Q: What does r2SCAN0 give for Hf₁₆CrBa₁₅O₄₈ in I4mm?
A: The density ρ is 8.24 g cm⁻³ and the energy relative to competing phases is 19 meV/atom.

Task: estimate the r²SCAN result for Sn₃Ru₄Sc in I4/mmm.
Answer: density ρ 10.29 g cm⁻³, energy relative to competing phases -14 meV/atom, cohesion energy 5.25 eV atom⁻¹ and DOS at the Fermi level 0.18 per eV per atom

Q: What does r²SCAN give for Sr₂GeO₄ in I4/mmm (no spin)?
A: The density ρ is 5.70 g cm⁻³ and the cohesion energy is 5.36 eV atom⁻¹.

Q: What does r²SCAN give for Ti4Zn3Ga in Pmmm?
A: The density ρ is 6.15 g cm⁻³, the energy relative to competing phases is 8 meV/atom, the cohesion energy is 3.59 eV atom⁻¹ and the DOS at the Fermi level is 0.45 per eV per atom.

Q: What does r²SCAN give for double perovskite RuYSr₂O₆?
A: The density ρ is 5.60 g cm⁻³, the energy relative to competing phases is -25 meV/atom and the cohesion energy is 5.84 eV atom⁻¹.

Q: What does r2SCAN+rVV10 give for FeSi₄P₄ in P1?
A: The density ρ is 3.41 g cm⁻³, the energy relative to competing phases is -38 meV/atom and the cohesion energy is 4.54 eV atom⁻¹.

Task: estimate the r2SCAN+U result for CoZnSi₂O₆ in C2/c.
Answer: density ρ 4.16 g cm⁻³ and energy relative to competing phases 12 meV/atom

Task: estimate the r²SCAN result for Ge₃As₂P in C2/m.
Answer: density ρ 4.57 g cm⁻³, energy relative to competing phases 1 meV/atom and cohesion energy 3.51 eV atom⁻¹

Task: estimate the r²SCAN result for Zr₁₂Ca₇RaO₃₂ in Cm.
Answer: density ρ 4.61 g cm⁻³, energy relative to competing phases 77 meV/atom and cohesion energy 6.92 eV atom⁻¹

As measured, WSrO4 (I41/a) has a density of 6.354 g/cm³ (scheelite).
Q: What does r2SCAN+rVV10 give for scheelite WSrO₄?
A: The density ρ is 6.43 g cm⁻³, the energy relative to competing phases is -102 meV/atom and the cohesion energy is 6.52 eV atom⁻¹.

Task: estimate the r2SCAN+rVV10 result for Pb₃Hg in P4/mmm.
Answer: density ρ 11.95 g cm⁻³, energy relative to competing phases 6 meV/atom, cohesion energy 2.51 eV atom⁻¹ and DOS at the Fermi level 0.46 per eV per atom

Task: estimate the r²SCAN result for Sc15IrMo8O48 in Fmm2.
Answer: density ρ 4.76 g cm⁻³, energy relative to competing phases 55 meV/atom and cohesion energy 6.41 eV atom⁻¹

Q: What does r²SCAN give for Al₈As₇N in F-43m?
A: The density ρ is 3.74 g cm⁻³, the energy relative to competing phases is 166 meV/atom and the cohesion energy is 3.94 eV atom⁻¹.

Task: estimate the r²SCAN result for Mn3Cu3Ga2 in R3m.
Answer: density ρ 7.76 g cm⁻³, energy relative to competing phases 59 meV/atom, cohesion energy 3.51 eV atom⁻¹ and DOS at the Fermi level 0.40 per eV per atom

Task: estimate the r2SCAN+rVV10 result for Sn₂Bi₂Te₅ in P-3m1.
Answer: density ρ 7.08 g cm⁻³, energy relative to competing phases 0 meV/atom and cohesion energy 2.98 eV atom⁻¹

Task: estimate the r²SCAN result for U₂LuO₂Se₃ in I4/mmm.
Answer: density ρ 9.09 g cm⁻³, energy relative to competing phases -18 meV/atom, cohesion energy 6.18 eV atom⁻¹ and DOS at the Fermi level 0.44 per eV per atom

Q: What does r²SCAN give for MgAgSb in F-43m?
A: The density ρ is 6.11 g cm⁻³, the energy relative to competing phases is 20 meV/atom, the cohesion energy is 2.64 eV atom⁻¹ and the DOS at the Fermi level is 0.12 per eV per atom.

In experiments on BaSi (Cmcm), the density is 4.433 g/cm³ (X-ray).
Q: What does r²SCAN give for BaSi in Cmcm?
A: The density ρ is 4.34 g cm⁻³, the energy relative to competing phases is -30 meV/atom, the cohesion energy is 3.88 eV atom⁻¹ and the DOS at the Fermi level is 0.24 per eV per atom.

Q: What does r²SCAN give for In₅ZnZr₆ in Cmmm?
A: The density ρ is 7.69 g cm⁻³, the energy relative to competing phases is 18 meV/atom, the cohesion energy is 4.37 eV atom⁻¹ and the DOS at the Fermi level is 0.66 per eV per atom.

Q: What does r2SCAN+rVV10 give for LiHC₂O₂ in P-1?
A: The density ρ is 1.87 g cm⁻³, the energy relative to competing phases is 162 meV/atom and the cohesion energy is 5.31 eV atom⁻¹.

Task: estimate the r2SCAN+rVV10 result for Pd₇B₃ in P6₃mc.
Answer: density ρ 10.60 g cm⁻³, energy relative to competing phases 18 meV/atom, cohesion energy 5.26 eV atom⁻¹ and DOS at the Fermi level 0.35 per eV per atom

Q: What does PBEsol give for MgHf4N5 in I4/m?
A: The density ρ is 12.00 g cm⁻³, the energy relative to competing phases is 11 meV/atom and the DOS at the Fermi level is 0.20 per eV per atom.

Task: estimate the r2SCAN+rVV10 result for Co₈Fe in I4/mmm.
Answer: density ρ 8.97 g cm⁻³, energy relative to competing phases 43 meV/atom, cohesion energy 4.99 eV atom⁻¹ and DOS at the Fermi level 0.71 per eV per atom

Q: What does r²SCAN give for AlSr₃O in P4/mmm?
A: The density ρ is 3.68 g cm⁻³, the energy relative to competing phases is 21 meV/atom, the cohesion energy is 3.64 eV atom⁻¹ and the DOS at the Fermi level is 0.38 per eV per atom.

Task: estimate the r²SCAN result for Mn2CoGe in Imm2.
Answer: density ρ 7.65 g cm⁻³, energy relative to competing phases 92 meV/atom, cohesion energy 3.90 eV atom⁻¹ and DOS at the Fermi level 0.56 per eV per atom

Q: What does r²SCAN give for Al₂IrOs in Fm-3m?
A: The density ρ is 13.54 g cm⁻³, the energy relative to competing phases is 1 meV/atom, the cohesion energy is 6.38 eV atom⁻¹ and the DOS at the Fermi level is 0.40 per eV per atom.

Task: estimate the r2SCAN+rVV10 result for Ba3Ir(CN)3 in P63/m.
Answer: density ρ 5.33 g cm⁻³, energy relative to competing phases -109 meV/atom and cohesion energy 5.96 eV atom⁻¹

Task: estimate the r²SCAN result for AlIn₇Sb₈ in F-43m.
Answer: density ρ 5.44 g cm⁻³, energy relative to competing phases 8 meV/atom and cohesion energy 2.79 eV atom⁻¹

Q: What does r2SCAN+rVV10 give for Ca₄BiO₁₀B₃ in Cm?
A: The density ρ is 4.11 g cm⁻³, the energy relative to competing phases is 18 meV/atom and the cohesion energy is 6.15 eV atom⁻¹.

Task: estimate the r²SCAN result for HfBi in Cmcm.
Answer: density ρ 13.10 g cm⁻³, energy relative to competing phases -11 meV/atom, cohesion energy 4.61 eV atom⁻¹ and DOS at the Fermi level 0.50 per eV per atom

Task: estimate the r2SCAN+rVV10 result for Be₂CdS₃ in Fdd2.
Answer: density ρ 3.62 g cm⁻³, energy relative to competing phases 59 meV/atom and cohesion energy 4.08 eV atom⁻¹

Q: What does r²SCAN give for Sr₃BO₃As in P6₃/mmc?
A: The density ρ is 4.19 g cm⁻³, the energy relative to competing phases is -52 meV/atom and the cohesion energy is 5.47 eV atom⁻¹.